{"formula": "rhombohedral BaCu2Al", "sg": "#166", "xc": "DFT (r2SCAN)", "flat-surface solar absorptance [%]": 39, "negative of the ratio of the real to the imaginary part of the permittivity at 555 nm": 0.97, "R(555 nm) [%]": 62, "visible light transmission (VLT) at 10 nm film thickness [%]": 50, "reflectivity difference ΔR between polarisations at λ = 555 nm [points]": 31, "ratio of the two largest principal plasma energies (smaller/larger)": 1}
{"formula": "CaCu2Zn3", "sg": "P6/mmm", "xc": "DFT (r2SCAN)", "flat-surface solar absorptance [%]": 22, "negative of the ratio of the real to the imaginary part of the permittivity at 800 nm": 2.33, "R(800 nm) [%]": 86, "visible light transmission (VLT) at 10 nm film thickness [%]": 46, "reflectivity difference ΔR between polarisations at λ = 800 nm [points]": 12, "ratio of the two largest principal plasma energies (smaller/larger)": 0.74}
{"formula": "orthorhombic NbRuB3", "sg": "#63", "xc": "DFT (r2SCAN)", "flat-surface solar absorptance [%]": 41, "negative of the ratio of the real to the imaginary part of the permittivity at 450 nm": 0.00, "R(450 nm) [%]": 54, "reflectivity difference ΔR between polarisations at λ = 450 nm [points]": 9}
{"formula": "orthorhombic TaNbB4", "sg": "#47", "case": "wavelength: 1550, thickness: 10", "xc": "DFT (r2SCAN)", "flat-surface solar absorptance [%]": 23, "luminous transmittance T_lum at a film thickness of 10 nm [%]": 22, "width of the hyperbolic energy window [eV]": 0.00}
{"formula": "hexagonal SrAu5", "sg": "#191", "xc": "r2SCAN+rVV10", "flat-surface solar absorptance [%]": 33, "negative of the ratio of the real to the imaginary part of the permittivity at 633 nm": 0.29, "R(633 nm) [%]": 61, "visible light transmission (VLT) at 10 nm film thickness [%]": 40, "reflectivity difference ΔR between polarisations at λ = 633 nm [points]": 44}
{"formula": "cubic BaBi3", "sg": "#221", "xc": "r2SCAN+rVV10", "flat-surface solar absorptance [%]": 25, "negative of the ratio of the real to the imaginary part of the permittivity at 800 nm": 1.15}
{"formula": "orthorhombic Ba2HgGe2", "sg": "#65", "xc": "DFT (r2SCAN)", "flat-surface solar absorptance [%]": 57, "negative of the ratio of the real to the imaginary part of the permittivity at 555 nm": 0.00, "R(555 nm) [%]": 42, "visible light transmission (VLT) at 10 nm film thickness [%]": 34, "reflectivity difference ΔR between polarisations at λ = 555 nm [points]": 18, "ratio of the two largest principal plasma energies (smaller/larger)": 0.75}
{"formula": "orthorhombic Nb2N3", "sg": "#71", "xc": "DFT (r2SCAN)", "flat-surface solar absorptance [%]": 59, "visible light transmission (VLT) at 200 nm film thickness [%]": 2}